According to PBE+D2, Nb3AsP2 in Cm (Cm order with 25% unlike pairs) (remark: doubtful: it includes the strain energy of another functional's geometry) has an energy of formation of -0.95 eV/atom.
At the SevenNet-l3i5 (machine-learned potential) level, ordered FeSn0.25Ge1.75 in Amm2 shows an energy of formation of -0.06 eV/atom.
According to MACE-MPA-0 (machine-learned potential), wurtzite CuCl in P6_3mc has an energy of formation of -0.48 eV/atom. As measured, CuCl (F-43m) has a formation enthalpy of -137 kJ/mol (298 K).
At the DFT (LDA) level, RbCuMgF4 in P4/mmm (remark: doubtful: it includes the strain energy of another functional's geometry) shows an energy of formation of -2.50 eV/atom.
According to PET-MAD-S 1.6+D3(BJ) (machine-learned potential), Hf3Si3N8 in P-6 has an energy of formation of -1.39 eV/atom.
At the PET-OMAD-S+D3(BJ) (machine-learned potential) level, ordered In0.75Ga0.25Se in P3m1 shows an energy of formation of -0.43 eV/atom.
According to vdW-DF-cx, Ir3Cu3Al2 in R-3m (remark: doubtful: it includes the strain energy of another functional's geometry) has an energy of formation of -0.12 eV/atom.
According to DFT (PBE), Dy2Co3NiGe4 in P-4m2 has an energy of formation of -0.62 eV/atom.